Computed values

* Nb4W5 (space group P-3m1): DFT-PBEsol C44 112.0 GPa, Poisson's ratio (Voigt–Reuss–Hill average) 0.327, longitudinal wave speed cL in a polycrystal 5.174 km s⁻¹, polycrystalline transverse sound velocity 2.623 km s⁻¹, θD from elastic constants 344.6 K
* NbPd2 (space group Immm): DFT (r2SCAN) average volume per atom 16 Å³/atom
* Na2AgF3 (space group Immm, No. 71): SevenNet-l3i5+D3(BJ) (machine-learned potential) G_Hill 19.41 GPa, Hill-averaged Young's modulus 51.89 GPa, Poisson's ratio (Voigt–Reuss–Hill average) 0.337, longitudinal wave speed cL in a polycrystal 4.274 km s⁻¹, polycrystalline transverse sound velocity 2.120 km s⁻¹, θD from elastic constants 297.4 K
* Ti2VSi2 (space group P4/mbm, No. 127), -0.5% strain applied along the [110] axis: MS2 DOS within ~0.2 eV of EF 0.507 states/eV per atom